Computed values

Formula & Space group & Case & Method & Remark & Result \\
\hline
orthorhombic TaNbCN & Pmm2 & (2,2) superlattice & PBE & - & theoretical band gap 0.0 eV \\
tetragonal BaO2 & I4/mmm & - & r2SCAN & - & hole mass (harmonic mean over directions) 2.892 m_e \\
TiPtSiGe & Pm & 1 + 1 superlattice & LAK & - & volume 16 Å³/atom \\
trigonal Mg3S2Se & P-3m1 & - & MACE-MPA-0 (machine-learned potential) & - & volume 19 Å³/atom \\
trigonal In3GaTe2Se2 & P3m1 & - & r2SCAN & doubtful: it includes the strain energy of another functional's geometry & energy of formation -0.5 eV/atom \\
orthorhombic Fe2MnCoPd2Ni2 & Pmmm & (1,1) superlattice & MACE-MPA-0 (machine-learned potential) & - & volume 13 Å³/atom \\
hexagonal MoCrAlC & P63mc & - & PET-OMat-S (machine-learned potential) & - & volume 12 Å³/atom \\
Fe2Ni2Co & P4/n & 2 + 2 superlattice & PBEsol & - & volume 11 Å³/atom \\
Bi2Se2Te & - & sheet & LDA & - & ionization energy 6.1 eV \\
monoclinic FeRuSiP & Pm & (1,1) superlattice & PBE & doubtful: it includes the strain energy of another functional's geometry & energy of formation -0.5 eV/atom \\
trigonal ZrSnSe2S2 & P3m1 & (4,4) superlattice & RPBE & - & theoretical band gap 0.3 eV \\
boron antimonide & - & isolated sheet, two monolayers in the same orientation, antimony above boron & LDA & - & binding energy of the two layers 0.433 J/m² \\
hexagonal FeNiSeTe & P-6m2 & (2,2) superlattice & PET-OMat-S (machine-learned potential) & - & volume 18 Å³/atom \\
orthorhombic Cu2CoSn & Cmcm & - & LDA & - & energy of formation 0.1 eV/atom \\
tetragonal TiVCo4Sn2 & P4/nmm & (2,2) superlattice & PET-OMat-S (machine-learned potential) & - & volume 14 Å³/atom \\
orthorhombic HfSnGeSiO8 & Cmmm & (2,2) superlattice & MACE-MPA-0 (machine-learned potential) & - & bulk modulus 210 GPa \\